Simulation summary

When the sublimation 1/2 Zn2(C8H18NO)2(Et)2(s) → ZnC10H23NO(g) (C8H18NO has SMILES CC(CC(C)(C)[O-])N(C)C) (molecular crystal, space group P-1, 1 formula unit per primitive cell) is calculated with rev-vdW-DF2 (remark: this method missed its lab check on differences between like compounds; this functional's sublimation energies depend on the pseudopotentials), the static sublimation energy (no vibrations) is 149.0 kJ/mol and the sublimation enthalpy at 298 K is 145.3 kJ/mol.
When an O atom (bonded to 1 In, 1 Ga and 2 Zn; to 1 In, 1 Ga and 1 Zn without the defect; 2.85 Å from the defect) at an O vacancy (charge 0; the missing O was bonded to 2 Ga and 1 Zn; nearest metals Ga at 1.4 Å, Ga at 1.4 Å, Zn at 2.1 Å, In at 3.1 Å and Zn at 3.2 Å) in amorphous In-Ga-Zn-O (In:Ga:Zn = 1:1:2) is calculated with LAK on r²SCAN geometries (remark: such values missed their lab check; a learned potential made the glass), the quadrupole coupling C_Q of ¹⁷O is 2.15 MHz.
When an O monovacancy next to C at the Al position in α-Al2O3 (R-3c) (charge +3, atom: O with 1 C at 1.29 Å and 2 Al at 2.00 to 2.01 Å, 1.3 Å from the defect) is calculated with HSE06 ΔSCF on r²SCAN geometries (remark: such values missed their lab check), the core-level O 1s binding-energy shift (relative to the perfect crystal) is 3.56 eV.
We ran RPBE//r²SCAN+rVV10 on β-Si3N4(0001) (6.0 NH2 nm⁻², 6.0 NH nm⁻²) covered with 2.7 nm⁻² of adsorbed HCl (1.50 nm² cell) and found that its shift of the vacuum level from the unmodified surface (against the potential deep in the slab) is 1.29 eV.
We ran r²SCAN on an ordered alloy with B on 1 of 8 Al sites in AlN (P63mc) (wurtzite structure, neutral Al7BN8 cell of symmetry P3m1, in tension along [0001], other stresses relaxed) and found that its distance between the B-N neighbours that the load stretches most (at 8.1% tensile strain) is 1.861 Å and its distance between the B-N neighbours that the load stretches most (at 8.8% tensile strain) is 1.969 Å.
We ran HSE06 on H at the Te position in alpha-As2Te3 (C2/m) (on the 4i site with 3 As neighbours at a mean 2.80 Å) (remark: a lower state may be missing; spin-orbit coupling matters here, and is left out; a charge may not be stable; this method missed its lab check) and found that its transition level above valence band (+1/-1) is 0.66 eV and its transition level below conduction band (+1/-1) is 0.10 eV.
We ran PBE0-D3(BJ)//ωB97X-D3(BJ) on dissociative electron capture by gaseous MnO2Cl to give MnO2 + Cl⁻ (remark: not checked against measurements; a ground state's spin is unsure) and found that its thermochemical threshold energy at 0 K is -0.36 eV.
We ran GGA-PBEsol on polar orthorhombic (Pca21) HfO2 with Ca on 3.12% of the cation sites and compensating vacancies on 1.56% of the O sites ((111) film at +1% biaxial strain, one quasi-random Hf31CaO63 cell, uniform polarization reversal through the tetragonal structure) (remark: the same calculation in r2SCAN+rVV10 missed its lab check; the tetragonal structure is no minimum here, so the path may pass by others; real films switch at far lower fields) and found that its intrinsic coercive field from the path's steepest slope (forward) is 14.3 MV/cm and its intrinsic coercive field from the path's steepest slope (backward) is 11.4 MV/cm.